bare non-crystalline InGaZnO4, surface O atom (bonded to Ga, Zn and In, and to In of the adsorbate; 1.9 Å below the adsorbate-free surface's top heavy atom) beside intact adsorbed In(NMe2)3, surface coverage 0.86 nm⁻² by PBEsol ΔSCF on r2SCAN+rVV10 geometries (remark: its lab check passed, but had no case like this; one small patch, and a learned potential made the glass) => core-level O 1s binding energy (from the vacuum level of the adsorbate-free surface, calibrated to one measured line) 536.12 eV, core-level O 1s binding-energy shift (relative to the substrate's own line) 0.03 eV